Within r2SCAN, an O_C-Ga_Si pair in 4H-SiC (4H polytype, charge -1, C1 symmetry, atom: the defect's O, with 2 Si and 1 Ga as neighbours) (remark: the structure may be metastable in r2SCAN) is found to have a largest principal self-force constant with all other atoms frozen of 34.9 eV/Å², a self-force constant along the middle principal axis with the rest of the lattice frozen of 8.52 eV/Å² and a minimum principal value of the onsite force-constant tensor Φ_ii (all other atoms clamped) of 5.64 eV/Å². Within r2SCAN, a C_i-Al_Si pair in Si (charge 0, C2v symmetry, atom: the defect's Al, with 1 C and 4 Si as neighbours) is found to have an ω_E (stiffest axis, all other atoms clamped) of 457 cm^-1, an Einstein wavenumber along the intermediate principal axis (all other atoms fixed) of 406 cm^-1 and a lowest principal Einstein frequency of the atom with the rest of the lattice held fixed of 142 cm^-1. wurtzite-structure GaN with 4.17% of its cation sites occupied by B ((0001) film at +1% biaxial strain, one quasi-random Ga46B2N48 cell, uniform polarization reversal through the layered hexagonal structure) was studied in r2SCAN (remark: the same calculation in r2SCAN+rVV10 missed its lab check; real films switch at far lower fields), where its ideal coercive field from the steepest point of the switching energy profile, forward equals 39.9 MV/cm and its E_c (intrinsic, max. path slope, backward) equals 39.8 MV/cm. hcp Ru(0001) roughened by a half-monolayer strip of its own atoms between two straight steps (steps about 14.1 Å apart, 76 Å² surface cell) was studied in LAK + Boltzmann transport (remark: the same calculation in r2SCAN missed its lab check), where its non-specularity 1 − p of electron scattering (0 if specular) equals 0.453, its thickness-normalized surface resistivity contribution, Δρ·t per surface, thick film, current-direction average equals 3.25 μΩ cm nm, its (ρ − ρ_bulk)·t per surface of a thick film (current along [11-20], ∥ steps) equals 1.92 μΩ cm nm and its thick-film resistivity increase times thickness per surface for current along [1-100], perpendicular to the steps equals 4.58 μΩ cm nm. Within r2SCAN+rVV10, a shorted capacitor of polar (Pca21) Hf0.5Zr0.5O2 (001) between Zr-ended ZrN(111) electrodes (8 cation planes thick, ordered alloy, rock-salt ZrN strained to fit the film, abrupt single-domain model, polarization counted from cubic fluorite, planes counted from the interface that the polarization points away from) (remark: not checked against measurements; the electrode is strained by up to 6.7%) is found to have an average cation Bader charge in cation layer 1 of 2.21 e, an average cation Bader charge in cation layer 2 of 2.67 e, an average cation Bader charge in cation layer 3 of 2.67 e, an average cation Bader charge in cation layer 4 of 2.67 e, an average cation Bader charge in cation layer 5 of 2.67 e and an average cation Bader charge in cation layer 6 of 2.66 e. Within HISS, an O vacancy near the interface of amorphous SiO2 on amorphous InGaZnO4 (3.1 Å into the amorphous InGaZnO4 from interface 2) (remark: one site in one model; the glass itself may hold the carrier; a lower structure may be missing; the same calculation in HSE06 missed its lab check) is found to have a thermodynamic transition level ε(+2/0) relative to the valence band maximum of amorphous InGaZnO4 of 2.94 eV. An In atom (bonded to 6 O at 2.10 to 2.31 Å) in non-crystalline In–Ga–Zn oxide with [In]:[Ga]:[Zn] = 1:1:2 (defect-free, quenched sample 6) was studied in r2SCAN with semicore states (remark: such values missed their lab check, which had only other elements; a learned potential made the glass), where its C_Q(¹¹⁵In) equals 344 MHz. A C atom (in C2H4O2; bonded to 2 O and C, and to C of the surface) of reacted acetic acid (turned into C3H7O2 (with CH3 from the slab, on Si)) on amorphous SiO2 with 4.1 Si-CH3 groups/nm² (coverage 0.69 per nm²) was studied in HSE06 ΔSCF on r2SCAN+rVV10 geometries (remark: not checked against measurements; one small patch, and a learned potential made the glass; other products may be lower), where its C 1s BE shift (reference: C attached to C and 2 O in AcOH vapor) equals -2.55 eV. Within r2SCAN+rVV10, AlI3 adsorbed on bare Cu(111) (coverage 1.14 per nm², intact) (remark: partly dissociated, with a bond stretched by over 18%) is found to have a closest bonding distance of adsorbate I to surface Cu of 2.73 Å, a closest bonding distance of adsorbate Al to surface Cu of 2.46 Å and a largest adsorption-induced change in Al-I bond length of 0.469 Å. Within ωB97X-D3(BJ), gaseous InF3(py)⁻ (doublet, anion of: trifluoro(pyridine)indium) is found to have a zero-point energy correction of 2.518 eV. The reaction Ge-H* + SiH4 → Ge-SiH3* + H2 on Si0.5Ge0.5(100)-2×1 surface with one hydrogen atom bonded to each end of every dimer (1.22 nm² cell, gas at 10 Pa) was studied in transition-state theory on rev-vdW-DF2//r2SCAN+rVV10 (remark: this method missed its lab check on sticking probabilities; one random arrangement of the alloy), where its k_B T² d ln k/dT for the reaction from the adsorbed state at 250 °C equals 1.79 eV, its log10 of the rate constant from the adsorbed state in s⁻¹ at 250 °C equals -5.3, its log10 of the backward rate constant (s⁻¹) at 250 °C equals -9.3 and its lg of the reactive collision probability at the surface at 250 °C equals -18.1. a substitutional nitrogen impurity (N_O) in an amorphous oxide of In and Zn in the atomic ratio 5:1 (at an O site originally bonded to In at 2.04 Å, In at 2.07 Å, In at 2.11 Å, Fermi level at the conduction band minimum, against ½N2 and ½O2) was studied in r2SCAN (remark: a learned potential made the glass; not checked against measurements, and a related check on crystals missed; a single hole may be bound too weakly; one site in one model), where its formation energy of the defect in the 0 charge state equals 4.67 eV. The V_Ru–H complex in RuO2 (P4_2/mnm) was studied in PBEsol on rescaled r2SCAN geometries (remark: not checked against measurements; run without spin, though r2SCAN would give the crystal moments; it has a very soft mode at the vacancy, so its vibrations are rough), where its log10 of the vacancy-to-host-atom ratio at which half of the hydrogen is trapped at 100 °C equals -17.8, its log10 of the vacancy-to-host-atom ratio at which half of the hydrogen is trapped at 400 °C equals -10.3 and its log10 of the vacancy-to-host-atom ratio at which half of the hydrogen is trapped at 800 °C equals -6.8. A metal with a share of the trapped electrons at interstitial H (charge -1; with two electrons trapped on metals) in non-crystalline In–Ga–Zn oxide with [In]:[Ga]:[Zn] = 1:4:1 was studied in LAK ΔSCF on r2SCAN geometries (remark: not checked against measurements; a learned potential made the glass; without the cell's charged background, about 0.2 eV higher per unit of positive charge; some sites may ionize in a larger cell; most sites include a lasting rearrangement of the glass; most sites are probably less stable than at charge +1), where its average In 3d binding energy shift for 9 sites occupied by In, with respect to the In average in the defect-free film equals -0.48 eV, its lowest In 3d chemical shift from the mean indium binding energy in the defect-free film (9 sites where the atom is indium) equals -0.86 eV and its In 3d chemical shift with respect to the average In 3d binding energy in the defect-free film, highest of 9 sites where that atom is indium equals -0.02 eV. the reaction Mo(EtCp)2* + O* → Mo(cyclo[C(CH2CH2)CHCHCHCH])(EtCp)* + OH* on Mo(110) was studied in rev-vdW-DF2, where its r(C···H) of the scissile bond in the transition structure equals 1.59 Å, its d(H–O) at the transition state for the incipient bond equals 1.10 Å, its modulus of the imaginary harmonic frequency of the transition structure on a rigid slab equals 540 cm^-1, its net adsorbate charge at the transition state from Bader analysis equals -2.22 e and its ΔZPE‡ (forward) equals -0.12 eV. the Cl⁻ + SbF2⁺ ion-pair channel of gas-phase SbF2Cl under electron impact was studied in PBE0-D3(BJ)//ωB97X-D3(BJ) (remark: not checked against measurements), where its 0 K thermochemical threshold energy equals 8.79 eV. Within PBEsol (partly with r2SCAN force constants) + T-matrix and Boltzmann transport, the B_N defect in beta-Si3N4 (2c (on the threefold axis) N site, neutral, B relaxed off the site, 1e20 defects/cm³, 300 K, relaxation-time approximation) (remark: the same calculation in r2SCAN missed its lab check; this method makes the pure crystal's conductivity far too high) is found to have a ν at 50% cumulative κ_L of 3.9 THz and a phonon mean free path at 50% cumulative thermal conductivity of 280 nm. Within RPBE, NiSi (Pmmn) (with the a axis shorter than b) (remark: not checked against measurements) is found to have a S_F, summed over both spins of 23.5 Å⁻², a ⟨v_F⟩ of 6.73 ×10⁵ m/s and a density of states at the Fermi level of 0.295 states/(eV atom). Within r2SCAN, interstitial H in TiSi (Pnma) is found to have a defect relaxation volume (192-site supercell) of 1.0 Å3, a distance from the point-defect atom to the closest titanium atom of 1.96 Å and a Q_Bader(H), defect atom of -0.55 e. Within RPBE, O-vacancy defect near the interface of an amorphous Al2O3 film on amorphous InGaZnO4 (5.1 Å into the amorphous Al2O3 from interface 1, total charge 0, reaction: the O vacancy + H2 → 2 H on its cations) (remark: one path at one site in one model; not checked against measurements) is found to have a FS energy referenced to the separated reactants, neutral site and gas-phase H2 of 0.76 eV. Within transition-state theory on RPBE//r2SCAN+rVV10, the reaction H* + H* → H2(g) (recombinative desorption) at two bonded surface atoms (Ge-H and Sn-H) on Ge(110):H (1.36 nm² cell) (remark: r2SCAN+rVV10 missed its lab check on barriers; a higher saddle may lie on the way; the surface rearranged as it relaxed) is found to have a log₁₀ of the first-order rate constant for barrier crossing at 300 °C, in s⁻¹ of -0.7, a log₁₀ of the first-order rate constant for barrier crossing at 400 °C, in s⁻¹ of 1.5 and a log₁₀ of the first-order rate constant for barrier crossing at 500 °C, in s⁻¹ of 3.1. Within r2SCAN-D4//ωB97X-D3(BJ), the gas-phase ion-pair formation e⁻ + Ru(OH)4 → Ru(OH)3⁺ + OH⁻ + e⁻ (remark: not checked against measurements) is found to have a 0 K thermochemical threshold energy of 9.53 eV. O-site N with added H close to the a-HfO2/a-InGaZn4O7 interface (2.7 Å into the amorphous InGaZn4O7 from interface 1) was studied in TASK (remark: one site in one model; one charge is only metastable; the glass itself may hold the carrier; the passivant doesn't stay bonded at the defect; includes a wider rearrangement of the stack; its depth differs with its charge; the same calculation in HSE06 missed its lab check), where its thermodynamic transition level ε(+2/+1) relative to the valence band maximum of amorphous InGaZn4O7 equals -0.21 eV. the reaction Ir(CH2CHCCH2)* → Ir* + CH2CHCCH2* on Ir(111) was studied in rev-vdW-DF2 (remark: this method puts whole depositions too far uphill), where its energy change of the surface reaction, each species adsorbed on its own equals -0.07 eV.